compound, space group, case, theory, work function [eV]
BaMgAs, P4/nmm, (001) surface, GGA-PBE, 2.84